[DFT-HSE06] Pb3SnSTe3 (space group R3m, #160), uniaxial [0001] strain of +2%: theoretical band-gap energy = 0.75 eV